Simulation summary

Task: estimate the r2SCAN result for Ti₂TaHfN₄ (Pmm2) (keeping the HfZrTi₂N₄ lattice).
Answer: phonon-limited resistivity at 300 K 33.0 μΩ cm

Q: What does r2SCAN give for TiTa₂HfN₂ (Pm)?
A: The phonon-limited resistivity at 300 K is 29.3 μΩ cm.

Task: estimate the r2SCAN result for AuPt₂ (I4/mmm) (keeping the Pt₂Pd lattice).
Answer: phonon-limited resistivity at 300 K 8.4 μΩ cm

Task: estimate the r2SCAN result for W2TaMo3 (P4mm).
Answer: phonon-limited resistivity at 300 K 5.3 μΩ cm

Task: estimate the r2SCAN result for TiRh2Cu (P4/mmm).
Answer: phonon-limited resistivity at 300 K 32.9 μΩ cm

Task: estimate the PBEsol result for TaTiSi (Fmmm).
Answer: phonon-limited resistivity at 300 K 28.2 μΩ cm

Q: What does r2SCAN give for Nb2W2CN3 (Pm)?
A: The phonon-limited resistivity at 300 K is 19.4 μΩ cm.

Task: estimate the PBEsol result for orthorhombic Ni₂BaP₄.
Answer: phonon-limited resistivity at 300 K 23.2 μΩ cm

Q: What does r2SCAN give for MgRuIrAl (F-43m)?
A: The phonon-limited resistivity at 300 K is 9.5 μΩ cm.

Task: estimate the PBEsol result for NiPtCuW (I4̄m2).
Answer: phonon-limited resistivity at 300 K 31.5 μΩ cm

Task: estimate the PBEsol result for Ta2WMoP4 (Pmm2).
Answer: phonon-limited resistivity at 300 K 28.5 μΩ cm

Task: estimate the r2SCAN result for Ni₂ZrSi₂ (I4/mmm).
Answer: phonon-limited resistivity at 300 K 12.6 μΩ cm

Q: What does r2SCAN give for Ta₃TiC₂P₂ (P3m1) (keeping the TiV₃C₂P₂ lattice)?
A: The phonon-limited resistivity at 300 K is 9.3 μΩ cm.

Q: What does PBEsol give for In₅AlCa (P4/mmm)?
A: The phonon-limited resistivity at 300 K is 15.1 μΩ cm.

Q: What does PBEsol give for ZrLuY (P3m1)?
A: The phonon-limited resistivity at 300 K is 91.3 μΩ cm.

Q: What does PBEsol give for V₂Nb₄CN₅ (P3m1)?
A: The phonon-limited resistivity at 300 K is 23.9 μΩ cm.

Task: estimate the PBEsol result for LaCuPdIn (R3m) (on the lattice of LaPtPdIn).
Answer: phonon-limited resistivity at 300 K 41.4 μΩ cm

Q: What does r2SCAN give for Ni₂Y₂Si (Immm) (keeping the Sc₂Ni₂Si lattice)?
A: The phonon-limited resistivity at 300 K is 23.9 μΩ cm.

Task: estimate the r2SCAN result for MoVSi₄ (C2/m) (keeping the TaMoSi₄ lattice).
Answer: phonon-limited resistivity at 300 K 23.1 μΩ cm

Task: estimate the r2SCAN result for ScCaB₄ (P6/mmm).
Answer: phonon-limited resistivity at 300 K 18.5 μΩ cm

Q: What does r2SCAN give for rock-salt HfN (Fm-3m)?
A: The phonon-limited resistivity at 300 K is 15.6 μΩ cm.
Experimentally, it has a resistivity of 33 μΩ cm (fcc).

Task: estimate the PBEsol result for W₂Ta₂CN₃ (Pmm2).
Answer: phonon-limited resistivity at 300 K 15.1 μΩ cm

Q: What does PBEsol give for Sc₆Mg₂C (Fm3̄m) (keeping the Mg₂Sc₆O lattice) (remark: doubtful)?
A: The phonon-limited resistivity at 300 K is 147.8 μΩ cm.

Q: What does PBEsol give for WAl3 (Pmm2)?
A: The phonon-limited resistivity at 300 K is 20.8 μΩ cm.

Q: What does PBEsol give for InTa₃ (P4/mmm) (uniaxially strained by +1.6% along [001])?
A: The phonon-limited resistivity at 300 K is 26.4 μΩ cm.

Q: What does PBEsol give for Zn₄NiCa (P6̄m2) (keeping the CaNiCu₄ lattice)?
A: The phonon-limited resistivity at 300 K is 12.5 μΩ cm.

Q: What does r2SCAN give for Ta₂VB₂ (P4/mbm) (keeping the VMo₂B₂ lattice)?
A: The phonon-limited resistivity at 300 K is 7.0 μΩ cm.

Q: What does PBEsol give for HfPdCu (I4mm)?
A: The phonon-limited resistivity at 300 K is 18.2 μΩ cm.

Task: estimate the r2SCAN result for Ti₂CAs (P6₃/mmc).
Answer: phonon-limited resistivity at 300 K 42.0 μΩ cm

Q: What does r2SCAN give for WHfN (P31m)?
A: The phonon-limited resistivity at 300 K is 40.0 μΩ cm.

Task: estimate the PBEsol result for Cu₃Ag₂ (C2/m) (keeping the Pd₂Cu₃ lattice).
Answer: phonon-limited resistivity at 300 K 1.7 μΩ cm

Task: estimate the PBEsol result for Pd₂YAs₂ (P3̄m1).
Answer: phonon-limited resistivity at 300 K 26.1 μΩ cm